Calculated properties

## a-SiO2 slab with 4.1 surface OH per nm², Si3H8 adsorbed, 1.45 nm² supercell
rev-vdW-DF2//r2SCAN+rVV10 results
remark: not checked against measurements; one patch of a glass that a learned potential made; the slab has a lower form
adsorption energy for molecular (undissociated) adsorption, negative if favorable: -0.64 eV